Calculated properties

surface-fluorinated β-Ga2O3(010), 11.6 F nm⁻², ligand transfer F* + HCOOH → HCOO* + HF, which hands HCOO to a top Ga atom (originally bonded to 3 F and 2 O), 1.37 nm² supercell
functional: transition-state theory on rev-vdW-DF2//r²SCAN+rVV10
remark: r2SCAN+rVV10 missed its lab check on barriers; a lower path may exist; the barrier may be largely the molecule's release from another site; the saddle may be that of another motion; the surface is metastable, as it has a lower form
log10 of the rate of crossing the barrier in s⁻¹ (from the gas at 1 Torr, per free site, 350 °C): 3.3
log10 of the rate constant of crossing the barrier in s⁻¹ (from the adsorbed state, 150 °C): 1.1
log10 of the rate constant of crossing the barrier in s⁻¹ (from the adsorbed state, 250 °C): 3.3
log10 of the rate constant of crossing the barrier in s⁻¹ (from the adsorbed state, 350 °C): 4.8

amorphous SiO2 surface bearing 4.1 OH per square nanometer, etch step (*O)3SiCl + HCl(g) → (*O)2SiCl2 + *OH (HCl breaking the Si-O back bond), surface Si with pre-reaction bonds to O of 1.61, 1.62 and 1.64 Å and to Cl of 2.04 Å, of which the 1.64 Å one breaks, lateral cell area 1.45 nm²
functional: transition-state theory on rev-vdW-DF2//r²SCAN+rVV10
remark: r2SCAN+rVV10 missed its lab check on barriers; one patch of a glass that a learned potential made; one site of one small amorphous model; the reference surface relaxed to a lower form; the surface is metastable, as it has a lower form
log10 of the rate of crossing the barrier in s⁻¹ (from the gas at 1 Torr, per free site, 25 °C): -12.6
log10 of the rate of crossing the barrier in s⁻¹ (from the gas at 1 Torr, per free site, 250 °C): -6.3
log10 of the rate of crossing the barrier in s⁻¹ (from the gas at 1 Torr, per free site, 600 °C): -2.9
log10 of the rate constant of crossing the barrier in s⁻¹ (from the adsorbed state, 25 °C): -9.5
log10 of the rate constant of crossing the barrier in s⁻¹ (from the adsorbed state, 250 °C): -0.4
log10 of the rate constant of crossing the barrier in s⁻¹ (from the adsorbed state, 600 °C): 4.4

amorphous Si3N4 terminated with 4.3 F atoms and 4.3 NH groups per nm², etch step (*N)SiF3 + HF(g) → *NH + SiF4(g) (HF breaking the last Si-N back bond; once the site has reacted with 2 HF), surface Si with pre-reaction bonds to F of 1.57, 1.58 and 1.58 Å and to N of 1.67 Å, of which the 1.67 Å one breaks, lateral cell area 1.16 nm²
functional: transition-state theory on r²SCAN+rVV10
remark: this method missed its lab check on barriers; its edge-sharing tetrahedra may be unusually reactive; one patch of a glass that a learned potential made; one site of one small amorphous model; the surface is metastable, as it has a lower form
log10 of the rate of crossing the barrier in s⁻¹ (from the gas at 1 Torr, per free site, 25 °C): -7.0
log10 of the rate of crossing the barrier in s⁻¹ (from the gas at 1 Torr, per free site, 250 °C): -3.1
log10 of the rate of crossing the barrier in s⁻¹ (from the gas at 1 Torr, per free site, 600 °C): -1.0
log10 of the rate constant of crossing the barrier in s⁻¹ (from the adsorbed state, 25 °C): -3.1
log10 of the rate constant of crossing the barrier in s⁻¹ (from the adsorbed state, 250 °C): 3.0
log10 of the rate constant of crossing the barrier in s⁻¹ (from the adsorbed state, 600 °C): 6.2

clean Si(001)-2×1 at an in-plane strain of +3.0%, reaction PH3(g) → PH2* + H* (dissociative adsorption) at the two atoms of one dimer (bare Si and bare Si), 2.51 nm² supercell
functional: transition-state theory on rev-vdW-DF2//r²SCAN+rVV10
remark: r2SCAN+rVV10 missed its lab check on barriers
log10 of the rate of crossing the barrier in s⁻¹ (from the gas at 1 Torr, per free site, 800 °C): 4.5
log10 of the rate of crossing the barrier in s⁻¹ (from the gas at 1 Torr, per free site, 1000 °C): 4.3
log10 of the rate constant of crossing the barrier in s⁻¹ (from the adsorbed state, 400 °C): 8.5
log10 of the rate constant of crossing the barrier in s⁻¹ (from the adsorbed state, 600 °C): 9.4
log10 of the rate constant of crossing the barrier in s⁻¹ (from the adsorbed state, 800 °C): 10.0
log10 of the rate constant of crossing the barrier in s⁻¹ (from the adsorbed state, 1000 °C): 10.4

bare Si(001)-2×1 surface, reaction Si3H8(g) → SiH(SiH3)2* + H* (dissociative adsorption) at neighbouring atoms of two dimers in one row (bare Ge and bare Ge), 2.36 nm² supercell
functional: transition-state theory on rev-vdW-DF2//r²SCAN+rVV10
remark: r2SCAN+rVV10 missed its lab check on barriers; a state with two lone dangling bonds may have a lower, spin-polarized form
log10 of the rate of crossing the barrier in s⁻¹ (from the gas at 1 Torr, per free site, 400 °C): 1.5
log10 of the rate of crossing the barrier in s⁻¹ (from the gas at 1 Torr, per free site, 600 °C): 1.3
log10 of the rate of crossing the barrier in s⁻¹ (from the gas at 1 Torr, per free site, 800 °C): 1.3
log10 of the rate of crossing the barrier in s⁻¹ (from the gas at 1 Torr, per free site, 1000 °C): 1.3
log10 of the rate constant of crossing the barrier in s⁻¹ (from the adsorbed state, 400 °C): 8.9
log10 of the rate constant of crossing the barrier in s⁻¹ (from the adsorbed state, 600 °C): 9.7

Ge(110) with a single hydrogen atom chemisorbed on each first-layer germanium atom, etch step (*Ge)(*GeH)2GeH + NH3(g) → (*Ge)(*GeH)GeH(NH2) + *GeH2 (NH3 breaking the Ge-Ge chain bond), cell area 1.36 nm²
functional: transition-state theory on RPBE//r²SCAN+rVV10
remark: r2SCAN+rVV10 missed its lab check on barriers
log10 of the rate of crossing the barrier in s⁻¹ (from the gas at 1 Torr, per free site, 25 °C): -35.0
log10 of the rate of crossing the barrier in s⁻¹ (from the gas at 1 Torr, per free site, 250 °C): -19.0
log10 of the rate of crossing the barrier in s⁻¹ (from the gas at 1 Torr, per free site, 600 °C): -10.3

otherwise H-covered (0001) surface of 4H-SiC, reaction H(g) + CH3* → CH4(g) (abstraction by a radical) at a surface Si atom, co-adsorbed H on an adjacent Si, slab supercell with 0.98 nm² surface area per side
functional: transition-state theory on HSE06-D3(BJ)//r²SCAN+rVV10 with a CCSD(T) cluster correction
remark: r2SCAN+rVV10 missed its lab check on barriers
log10 of the rate of crossing the barrier in s⁻¹ (from the gas at 1 Torr, per free site, 1100 °C): 1.5
log10 of the rate of crossing the barrier in s⁻¹ (from the gas at 1 Torr, per free site, 1350 °C): 2.2
log10 of the rate of crossing the barrier in s⁻¹ (from the gas at 1 Torr, per free site, 1600 °C): 2.7

fluorine-passivated wurtzite ZnO(10-10) with 11.9 fluorine atoms per nm², ligand transfer F* + SiHCl(CH3)2 → Cl* + SiHF(CH3)2, which hands Cl to a top Zn atom (originally bonded to 4 F and 1 O), 1.34 nm² supercell
functional: transition-state theory on r²SCAN+rVV10
remark: this method missed its lab check on barriers; a lower path may exist; the surface is metastable, as it has a lower form
log10 of the rate of crossing the barrier in s⁻¹ (from the gas at 1 Torr, per free site, 150 °C): 1.2
log10 of the rate of crossing the barrier in s⁻¹ (from the gas at 1 Torr, per free site, 250 °C): 1.1
log10 of the rate of crossing the barrier in s⁻¹ (from the gas at 1 Torr, per free site, 350 °C): 1.1
log10 of the rate constant of crossing the barrier in s⁻¹ (from the adsorbed state, 150 °C): 6.1
log10 of the rate constant of crossing the barrier in s⁻¹ (from the adsorbed state, 250 °C): 7.3
log10 of the rate constant of crossing the barrier in s⁻¹ (from the adsorbed state, 350 °C): 8.1

clean silicon (001) 2×1 surface with one arsenic atom in the nearest like top-layer site not bonded to the site, reaction GeH4(g) → GeH3* + H* (dissociative adsorption) at the two atoms of one dimer (bare Si and bare Si), 2.36 nm² supercell
functional: transition-state theory on rev-vdW-DF2//r²SCAN+rVV10
remark: r2SCAN+rVV10 missed its lab check on barriers
log10 of the rate of crossing the barrier in s⁻¹ (from the gas at 1 Torr, per free site, 400 °C): 2.4
log10 of the rate of crossing the barrier in s⁻¹ (from the gas at 1 Torr, per free site, 600 °C): 2.6
log10 of the rate of crossing the barrier in s⁻¹ (from the gas at 1 Torr, per free site, 800 °C): 2.7
log10 of the rate of crossing the barrier in s⁻¹ (from the gas at 1 Torr, per free site, 1000 °C): 2.8
log10 of the rate constant of crossing the barrier in s⁻¹ (from the adsorbed state, 400 °C): 9.7
log10 of the rate constant of crossing the barrier in s⁻¹ (from the adsorbed state, 600 °C): 10.2

bare InP(110), reaction AsH3(g) → AsH2* + H* (dissociative adsorption; AsH2 goes to the In atom and H to the P atom) at two top atoms that surface each other across a trough (bare In and bare P), cell area 1.47 nm²
functional: transition-state theory on RPBE//r²SCAN+rVV10
remark: r2SCAN+rVV10 missed its lab check on barriers
log10 of the rate of crossing the barrier in s⁻¹ (from the gas at 1 Torr, per free site, 400 °C): 0.8
log10 of the rate of crossing the barrier in s⁻¹ (from the gas at 1 Torr, per free site, 550 °C): 1.2
log10 of the rate of crossing the barrier in s⁻¹ (from the gas at 1 Torr, per free site, 700 °C): 1.5

InF3(01-12), ligand transfer F* + BCl3 → Cl* + BFCl2, which hands Cl to a top In atom (originally bonded to 6 F; already with 1 Cl in place of as many F), 1.17 nm² cell
functional: transition-state theory on ωB97M-V//r²SCAN+rVV10
remark: r2SCAN+rVV10 missed its lab check on barriers
log10 of the rate of crossing the barrier in s⁻¹ (from the gas at 1 Torr, per free site, 350 °C): 1.9
log10 of the rate constant of crossing the barrier in s⁻¹ (from the adsorbed state, 150 °C): 1.1
log10 of the rate constant of crossing the barrier in s⁻¹ (from the adsorbed state, 250 °C): 3.3
log10 of the rate constant of crossing the barrier in s⁻¹ (from the adsorbed state, 350 °C): 4.8

clean GaN(11-20), reaction GaCl3(g) → GaCl2* + Cl* (dissociative adsorption; GaCl2 goes to the Ga atom and Cl to the N atom) at two bonded surface atoms (bare Ga and bare N), 1.14 nm² cell
functional: transition-state theory on HSE06-D3(BJ)//r²SCAN+rVV10
remark: r2SCAN+rVV10 missed its lab check on barriers; a lower path may exist; its electronic state is in doubt
log10 of the rate of crossing the barrier in s⁻¹ (from the gas at 1 Torr, per free site, 1100 °C): 0.3
log10 of the rate constant of crossing the barrier in s⁻¹ (from the adsorbed state, 700 °C): -5.2
log10 of the rate constant of crossing the barrier in s⁻¹ (from the adsorbed state, 900 °C): -2.0
log10 of the rate constant of crossing the barrier in s⁻¹ (from the adsorbed state, 1100 °C): 0.3

a-InGaZnO4 surface, no adsorbates, etch step CHF3(g) → CHF2 (on 1 O) + F (on 1 Ga) (CHF3 breaking its C-F bond), 1.16 nm² supercell
functional: transition-state theory on RPBE//r²SCAN+rVV10
remark: not checked against measurements; a lower path may exist; one patch of a glass that a learned potential made
log10 of the rate of crossing the barrier in s⁻¹ (from the gas at 1 Torr, per free site, 25 °C): -29.7
log10 of the rate of crossing the barrier in s⁻¹ (from the gas at 1 Torr, per free site, 250 °C): -15.9
log10 of the rate of crossing the barrier in s⁻¹ (from the gas at 1 Torr, per free site, 600 °C): -8.3